1. lithiated spinel LiTiO2, bands: r2scan, kelvin: 600: r2SCAN+DMFT on the frontier bands at 600 K, paramagnetic paramagnetic DMFT energy gap in a low-energy model of the frontier bands 0.0 eV
2. SrNbSe3 [Pnma, no. 62], bands: r2scan, kelvin: 600: r2SCAN+DMFT on the frontier bands at 600 K, paramagnetic paramagnetic DMFT energy gap in a low-energy model of the frontier bands 0.0 eV, effective mass enhancement m*/mb (DFT+DMFT, frontier-band model) 1.3, frontier-band DFT+DMFT Sommerfeld constant per formula unit 7.4 mJ/(mol K²), screened local moment along a single axis in paramagnetic frontier-band DMFT 0.3 μB
3. cubic SrVO3 [Pm-3m, no. 221], bands: r2scan, kelvin: 600: r2SCAN+DMFT on the frontier bands at 600 K, paramagnetic paramagnetic DMFT energy gap in a low-energy model of the frontier bands 0.0 eV
4. 2H-vanadium disulfide, bands: r2scan, kelvin: 600: r2SCAN+DMFT on the frontier bands at 600 K, paramagnetic paramagnetic DMFT energy gap in a low-energy model of the frontier bands 0.0 eV, effective mass enhancement m*/mb (DFT+DMFT, frontier-band model) 1.2, frontier-band DFT+DMFT Sommerfeld constant per formula unit 8.2 mJ/(mol K²), screened local moment along a single axis in paramagnetic frontier-band DMFT 0.3 μB